DFT results

CICl3 (space group R3m); r2SCAN; main component V_zz of the chlorine EFG tensor 40.64 10²¹ V/m²; field-gradient asymmetry (V_xx − V_yy)/V_zz at the Cl nucleus 0.02; chlorine-35 nuclear quadrupole resonance (NQR) frequency 40.15 MHz; ³⁵Cl nuclear quadrupole coupling constant 80.29 MHz
SbI₃Br₂Cl₆ (space group P-1); r2SCAN+rVV10; main component V_zz of the chlorine EFG tensor 27.01 10²¹ V/m²; field-gradient asymmetry (V_xx − V_yy)/V_zz at the Cl nucleus 0.03; chlorine-35 nuclear quadrupole resonance (NQR) frequency 26.68 MHz; ³⁵Cl nuclear quadrupole coupling constant 53.36 MHz
CeCl₂F₂ (space group I4/mmm); r2SCAN+rVV10; main component V_zz of the chlorine EFG tensor 4.61 10²¹ V/m²; field-gradient asymmetry (V_xx − V_yy)/V_zz at the Cl nucleus 0.00; chlorine-35 nuclear quadrupole resonance (NQR) frequency 4.55 MHz; ³⁵Cl nuclear quadrupole coupling constant 9.11 MHz
AlPCl₈ (space group F-43m); r2SCAN+D4; main component V_zz of the chlorine EFG tensor 32.52 10²¹ V/m²; field-gradient asymmetry (V_xx − V_yy)/V_zz at the Cl nucleus 0.00; chlorine-35 nuclear quadrupole resonance (NQR) frequency 32.12 MHz; ³⁵Cl nuclear quadrupole coupling constant 64.24 MHz
Se2Cl2 (space group Aea2); r2SCAN+D4; main component V_zz of the chlorine EFG tensor 34.34 10²¹ V/m²; field-gradient asymmetry (V_xx − V_yy)/V_zz at the Cl nucleus 0.07; chlorine-35 nuclear quadrupole resonance (NQR) frequency 33.95 MHz; ³⁵Cl nuclear quadrupole coupling constant 67.83 MHz
NOClF2 (space group P21/m); r2SCAN+D4; main component V_zz of the chlorine EFG tensor 68.31 10²¹ V/m²; field-gradient asymmetry (V_xx − V_yy)/V_zz at the Cl nucleus 0.19; chlorine-35 nuclear quadrupole resonance (NQR) frequency 67.88 MHz; ³⁵Cl nuclear quadrupole coupling constant 134.95 MHz
monoclinic KClO₃; r2SCAN; main component V_zz of the chlorine EFG tensor -27.81 10²¹ V/m²; field-gradient asymmetry (V_xx − V_yy)/V_zz at the Cl nucleus 0.01; chlorine-35 nuclear quadrupole resonance (NQR) frequency 27.47 MHz; ³⁵Cl nuclear quadrupole coupling constant 54.93 MHz
GaPBr₄Cl₄ (space group P-4m2); r2SCAN+D4; main component V_zz of the chlorine EFG tensor 32.47 10²¹ V/m²; field-gradient asymmetry (V_xx − V_yy)/V_zz at the Cl nucleus 0.02; chlorine-35 nuclear quadrupole resonance (NQR) frequency 32.07 MHz; ³⁵Cl nuclear quadrupole coupling constant 64.14 MHz
ICl (space group P6₃/m); r2SCAN+D4; main component V_zz of the chlorine EFG tensor 34.08 10²¹ V/m²; field-gradient asymmetry (V_xx − V_yy)/V_zz at the Cl nucleus 0.09; chlorine-35 nuclear quadrupole resonance (NQR) frequency 33.70 MHz; ³⁵Cl nuclear quadrupole coupling constant 67.32 MHz